Within PET-OMAD-S (machine-learned potential), AgSrAs (P42/mmc) (remark: without LO-TO splitting) is found to have a highest zone-center phonon frequency of 315 cm⁻¹.
B1 yttrium(III) phosphide was studied in r2SCAN (remark: without LO-TO splitting), where its highest zone-center phonon frequency equals 237 cm⁻¹.